First-principles data

formula	space group	case	method	remark	result
zinc-blende GaAs	-	C in an interstitial position, charge 0, spin 1, about Cs symmetry, nucleus: Ga with 1 C at 1.97 Å and 3 As at 2.43 to 2.54 Å, 1.97 Å from the atom with the most spin, the higher in isotropic coupling's size of 2 such	PBEsol on HSE06 geometries	-	net spin on the atom (in its Voronoi cell) 0.031 electrons
Si-I	-	complex of Sb at a substitutional site and C in an interstitial position, charge +2, spin 1/2, about Cs symmetry, nucleus: Si with 4 Si at 2.29 to 2.36 Å, 3.39 Å from the atom with the most spin, mean of 2 alike	DD-PBE0 on HSE06 geometries	-	net spin on the atom (in its Voronoi cell) 0.031 electrons
zinc-blende Si0.5Ge0.5	F-43m, cubic	complex of a Ge-site vacancy and F in an interstitial position, an ordered alloy, charge -2, spin 1/2, about Cs symmetry, nucleus: Ge with 3 Si at 2.39 to 2.45 Å, with the most spin, mean of 2 alike	HSE	-	net spin on the atom (in its Voronoi cell) 0.217 electrons; net s spin on the atom (in its PAW sphere) 0.059 electrons; net p spin on the atom (in its PAW sphere) 0.089 electrons
monoclinic HfO2	-	Au substituting for Hf, charge +2, spin 1/2, about C1 symmetry, nucleus: Au with 6 O at 1.96 to 2.07 Å, part of the defect, 2.86 Å from the atom with the most spin	PBEsol on HSE06 geometries	-	net spin on the atom (in its Voronoi cell) -0.003 electrons
4H-SiC	P63mc	interstitial C, 4H polytype, charge +1, spin 1/2, about C1 symmetry, nucleus: Si with 4 C at 1.83 to 1.88 Å, 2.58 Å from the atom with the most spin, mean of 2 alike	DD-PBE0 on HSE06 geometries	-	net spin on the atom (in its Voronoi cell) 0.034 electrons
β-Si3N4	-	Ga substituting for Si, charge 0, spin 1/2, about Cs symmetry, nucleus: Si with 4 N at 1.68 to 1.76 Å, 3.48 Å from the atom with the most spin, mean of 2 alike	HSE	-	net spin on the atom (in its Voronoi cell) 0.000 electrons; net s spin on the atom (in its PAW sphere) -0.001 electrons; net p spin on the atom (in its PAW sphere) -0.001 electrons; net d spin on the atom (in its PAW sphere) 0.001 electrons
c-In2O3	-	complex of F substituting for O and an In-site vacancy, charge -1, spin 1/2, on the In site with 6 O at a mean 2.19 Å, about C1 symmetry, nucleus: In with 6 O at 2.11 to 2.27 Å, 2.27 Å from the atom with the most spin	DD-PBE0 on HSE06 geometries	this charge is never the stable one	net spin on the atom (in its Voronoi cell) -0.005 electrons
rutile SnO2	-	O-site vacancy, charge +1, spin 1/2, about C2v symmetry, nucleus: Sn with 5 O at 2.01 to 2.06 Å, with the most spin, mean of 2 alike	DD-PBE0 on HSE06 geometries	-	net spin on the atom (in its Voronoi cell) 0.171 electrons
wurtzite GaN	P63mc	B on Ga's site next to a vacancy of Ga, charge -1, spin 1, about C1 symmetry, nucleus: Ga with 4 N at 1.92 to 1.95 Å, 3.98 Å from the atom with the most spin	r2SCAN on HSE06 geometries	-	net spin on the atom (in its Voronoi cell) -0.004 electrons
diamond (C)	-	complex of a lattice vacancy and H in an interstitial position, charge -2, spin 1/2, about Cs symmetry, nucleus: C with 1 H at 1.10 Å and 3 C at 1.51 to 1.52 Å, 2.71 Å from the atom with the most spin	r2SCAN on HSE06 geometries	-	net spin on the atom (in its Voronoi cell) -0.002 electrons
alpha-quartz SiO2	P3221	Ag on Si's site, charge -2, spin 1/2, about C2 symmetry, nucleus: Si with 4 O at 1.59 to 1.62 Å, 6.23 Å from the atom with the most spin, mean of 2 alike	PBEsol on HSE06 geometries	-	net spin on the atom (in its Voronoi cell) 0.001 electrons
diamond-cubic Ge	-	divacancy, at the measured lattice, charge -3, spin 1/2, about C1 symmetry, nucleus: Ge with 3 Ge at 2.49 to 2.53 Å, 4.29 Å from the atom with the most spin	HSE	probably depends on the cell's size; sensitive to the k-mesh	net spin on the atom (in its Voronoi cell) -0.061 electrons; net s spin on the atom (in its PAW sphere) -0.017 electrons; net p spin on the atom (in its PAW sphere) -0.023 electrons
hafnon (HfSiO4)	-	Hf-site vacancy, charge -3, spin 1/2, about Cs symmetry, nucleus: Si with 4 O at 1.58 to 1.66 Å, 3.24 Å from the atom with the most spin	PBEsol on HSE06 geometries	this charge is never the stable one	net spin on the atom (in its Voronoi cell) -0.002 electrons
zinc-blende InP	F-43m	vacancy of In, charge -2, spin 1/2, about C3v symmetry, nucleus: P with 3 In at 2.56 Å, with the most spin	DD-PBE0 on HSE06 geometries	-	net spin on the atom (in its Voronoi cell) 0.682 electrons
HfZrO4	Pc	N on O's site, polar orthorhombic phase, Hf and Zr in alternate (001) planes, charge 0, spin 1/2, on the O site with 2 Hf and 1 Zr at a mean 2.11 Å, about C1 symmetry, nucleus: Hf with 1 N at 2.10 Å and 6 O at 2.11 to 2.24 Å, 2.1 Å from the atom with the most spin	PBEsol on HSE06 geometries	this charge is never the stable one	net spin on the atom (in its Voronoi cell) -0.002 electrons
α-quartz GeO2	P3121, trigonal	B substituting for Ge, charge 0, spin 1/2, about C1 symmetry, nucleus: Ge with 4 O at 1.73 to 1.78 Å, 1.78 Å from the atom with the most spin	HSE	-	net spin on the atom (in its Voronoi cell) -0.006 electrons; net s spin on the atom (in its PAW sphere) -0.007 electrons; net p spin on the atom (in its PAW sphere) -0.014 electrons; net d spin on the atom (in its PAW sphere) 0.007 electrons
InGaZnO4	P2/m	interstitial F next to interstitial H, Ga and Zn ordered in rows, charge +1, spin 1/2, about C1 symmetry, nucleus: F with 2 Zn at 1.96 to 1.99 Å, 1 Ga at 2.02 Å and 1 H at 2.08 Å, part of the defect, 4.31 Å from the atom with the most spin	HSE	a lower, rearranged state exists	net spin on the atom (in its Voronoi cell) 0.012 electrons; net p spin on the atom (in its PAW sphere) 0.012 electrons
α-Al2O3	R-3c	interstitial Fe, charge -1, spin 1/2, about C1 symmetry, nucleus: O with 3 Al at 1.73 to 1.87 Å, 2.77 Å from the atom with the most spin	r2SCAN on HSE06 geometries	this charge is never the stable one	net spin on the atom (in its Voronoi cell) -0.032 electrons
β-Ga2O3	-	complex of Ti substituting for Ga and a Ga-site vacancy, charge 0, spin 1, on the Ga site with 4 O at a mean 1.84 Å and the Ga site with 4 O at a mean 1.84 Å, about C2h symmetry, nucleus: Ti with 6 O at 1.96 to 1.97 Å, part of the defect, 3.71 Å from the atom with the most spin	DD-PBE0 on HSE06 geometries	-	net spin on the atom (in its Voronoi cell) -0.001 electrons